Simulation summary

With PBEsol, we obtain for Al2TaN3O (Immm) a density of states within about 0.2 eV of the Fermi level of 0.228 states/eV per atom.
Calculations on TiNb2Pt4Al (R-3m) with r²SCAN yield a density of states within about 0.2 eV of the Fermi level of 0.733 states/eV per atom.
With PBEsol, we obtain for ScZr₂Au₃Al₃ (Amm2, #38) ((001) in-plane biaxial strain of +1%) a density of states within about 0.2 eV of the Fermi level of 0.431 states/eV per atom, an energy relative to the unstrained cell of 2.384 meV/atom and a mean in-plane stress, positive in tension of 2.035 GPa.
Calculations on RuCo₂Pt₄Ni (P2/m, #10) with vdW-DF2 yield a magnetic moment of 0.67 μB/atom.
With PET-OMat-S (machine-learned potential), we obtain for NiWP₂ (P6₃/mmc, #194) a bulk modulus of 162 GPa.
Calculations on TaAlSi (P2₁/m, #11) ((010) biaxial strain, ε_∥ = +1.5%, ε_⊥ = 0) with CHGNet 0.3.0 (machine-learned potential) yield an energy relative to the unstrained cell of 5.779 meV/atom and a mean in-plane stress, positive in tension of 3.805 GPa.
Calculations on a nanosheet of SnSe (isotropic in-plane strain of +3%) with WC yield a calculated band gap of 0.93 eV.
Calculations on PtIrGeSi (Pm) (-1.5% biaxial strain in the (010) plane) with r²SCAN yield a density of states within about 0.2 eV of the Fermi level of 0.138 states/eV per atom, an energy relative to the unstrained cell of 7.759 meV/atom and a mean in-plane stress, positive in tension of -5.464 GPa.
With r²SCAN+D3(BJ), we obtain for SnTeS₄ (P2/m, #10) (+4.5% [100]/[010] shear strain) an electron effective mass of 0.43 m_e.
With PBEsol, we obtain for BeCd5Se6 (P3m1) a hole mass (harmonic mean over directions) of 0.220 m_e.
With PBEsol, we obtain for AuAlSnSe4 (I-4) a hole mass (harmonic mean over directions) of 0.200 m_e and a median energy of the optical transitions of 3.320 eV.
Calculations on Ti₆O (P3̄1c, #163) ((0001) in-plane biaxial strain of +2%) with BLYP yield a density of states within about 0.4 eV of the Fermi level of 0.938 states/eV per atom.